First-principles data

r2SCAN run on cubic LiGdNiGe [F-43m, #216] finished: nearest neighbours (Gd–Ni) = 2.73 Å, nearest neighbours (Li–Gd) = 2.73 Å, nearest neighbours (Ni–Ge) = 2.73 Å
r2SCAN+rVV10 run on tetragonal Ba2Sb2Te [I4/mmm, #139] finished: volume = 36.4 Å³/atom